Computed values

| Formula | Symmetry | Case | Functional | Remark | Result |
|---|---|---|---|---|---|
| tetragonal NiCsC2N2Cl | I4/mmm | - | DD-r2SCANH | - | calculated widest gap near the Fermi level 4.488 eV; calculated gap between filled and empty levels 4.488 eV; largest spin moment on one atom 1.728 μB |
| cubic intermetallic Ti6Ir7Al16 | Fm-3m | nickel substitutional on aluminum (Ni_{Al}) (13-fold site), substitution level 1/16 | AM05 | - | density of states within about 0.4 eV of the Fermi level 0.619 states/eV per atom |
| tetragonal calcium iron cobalt carbide (CaFeCoC2) | I-4m2 | zirconium substitutional on calcium (Zr_{Ca}), substitution level 1/5 | DFT-r2SCAN | - | density of states within about 0.4 eV of the Fermi level 0.416 states/eV per atom |
| orthorhombic Zn8S4Se3Te | Pmm2 | neutral selenium vacancy (V_{Se}) (site 2 of 2), periodic cell with 32 atoms | DFT-HSE06 | - | calculated widest gap near the Fermi level 1.995 eV; calculated gap between filled and empty levels 1.995 eV |
| orthorhombic tungsten platinum germanide (WPt2Ge3) | Pmc21 | (010) surface, film 9.3 angstroms in thickness | DFT-PBEsol | - | calculated band gap 0.00 eV |
| monoclinic chromium zirconium sulfide (Cr2ZrS4) | C2/m | (001) surface, film 10.8 angstroms in thickness | DFT-r2SCAN | doubtful: it includes the strain energy of another functional's geometry | surface energy 0.37 J/m² |
| hexagonal intermetallic La3Rh2In3 (10-10) surface | P-62m | film 19.8 angstroms in thickness | vdW-DF-cx | - | density of states within about 0.2 eV of the Fermi level 0.684 states/eV per atom |
| NaMoF6 | Fm-3m | (001) surface, 8.4 Å film | DFT-PBEsol | - | magnetic moment 0.12 μB per atom |
| Cs2K2NiO4 | Cm | - | DFT-HSE06 | - | magnetic moment 0.22 μB per atom |
| rhombohedral intermetallic CoPt2Ni (11-20) surface | R-3m | film 4.0 angstroms in thickness | EAM (force field) | - | surface energy 2.74 J/m² |
| hexagonal intermetallic LaTa6Sn6 | P6/mmm | neutral tantalum vacancy (V_{Ta}), periodic cell with 26 atoms | DFT-r2SCAN | - | mean outward shift of the defect site's first shell of neighbours -0.039 Å; largest shift of a host atom 0.106 Å |
| tetragonal intermetallic TiAl2 | I4/mmm | neutral titanium vacancy (V_{Ti}), periodic cell with 27 atoms | DFT-PBEsol | - | density of states within about 0.4 eV of the Fermi level 0.674 states/eV per atom |
| tetragonal RhLaPF (101) surface | P4/nmm | film 10.7 angstroms in thickness | DFT-HSE06 | - | work function 3.83 eV |
| orthorhombic intermetallic FePd6Au5 (010) surface | Cmmm | film 17.9 angstroms in thickness | DFT-PBEsol | - | magnetic moment 0.37 μB per atom |
| triclinic Pt2TiHfSe6Te2 | P1 | - | rVV10 | doubtful: it relaxed to a cell whose proportions differ from the given one's by over 8% | density of states within about 0.4 eV of the Fermi level 0.313 states/eV per atom; energy of mixing from TiPtSe3Te and HfPtSe3Te in the Cm structure 2.766 meV/atom |
| monoclinic intermetallic Pt2Ag5 (100) surface | C2/m | film 8.9 angstroms in thickness | vdW-DF2 | doubtful: it includes the strain energy of another functional's geometry | surface energy 1.02 J/m² |
| trigonal barium strontium niobium oxide (Ba3SrNb2O9) | P-3m1 | - | DFT-r2SCAN | - | formation energy -3.23 eV per atom |
| tetragonal CaRb2Cl2I2 (100) surface | I4/mmm | film 5.3 angstroms in thickness | HSEsol | - | calculated smallest direct gap 4.993 eV |
| monoclinic indium gallium arsenide (In3Ga5As8) | Pm | - | DFT-HSE06 | - | calculated widest gap near the Fermi level 0.707 eV; calculated gap between filled and empty levels 0.707 eV |
| orthorhombic hafnium cobalt silicide (HfCoSi) | Pnma | (010) surface, film 9.5 angstroms in thickness | DFT (LDA) | - | work function 4.66 eV |
| monoclinic niobium vanadium oxide (NbVO5) | P21/m | (010) surface, film 5.5 angstroms in thickness | N12 | doubtful: it includes the strain energy of another functional's geometry | surface energy 0.42 J/m² |
| BaSrCdAs2 | Cmc21 | - | r2SCAN+D3(BJ)-ATM | - | formation energy -1.19 eV per atom |
| tetragonal Ga2CoIr2FeHf2 | P-4m2 | neutral gallium-on-iron antisite (Ga_{Fe}), 32-atom host supercell, chemical potentials taken from the elemental phases | DFT-r2SCAN | doubtful | formation energy 0.20 eV |
| rhombohedral Ga3InBP5 | R3m | - | PET-MAD-S 1.6+D3(BJ) (machine-learned potential) | - | shear modulus (Hill average) 49.96 GPa; Young's modulus (Hill average) 126.2 GPa; elastic constant C11 154.2 GPa; elastic constant C12 54.78 GPa; elastic constant C13 45.30 GPa; elastic constant C33 202.4 GPa |